Calculated properties

PET-OMat-S (machine-learned potential) predicts that CdZnTe2 (P-4m2) has a shear modulus (Hill average) of 17.00 GPa, a Young's modulus (Hill average) of 44.41 GPa, an elastic constant C11 of 64.01 GPa, an elastic constant C12 of 18.27 GPa, an elastic constant C13 of 31.54 GPa and an elastic constant C33 of 53.41 GPa. SevenNet-0 (machine-learned potential) predicts that Sc5In2N7 (C2/m) has a shear modulus (Hill average) of 92.89 GPa and a Young's modulus (Hill average) of 238.2 GPa.